Simulation summary

compound & symmetry & functional & remark & CaZrSi$_2$O$_7$–CaZrGe$_2$O$_7$ mixing energy (C2 endmembers as reference) [meV atom⁻¹] \\
\hline
CaZrSiGeO$_7$ & P1, No. 1 & r²SCAN+D3(BJ)-ATM & doubtful: it includes the strain energy of another functional's geometry & 2.324 \\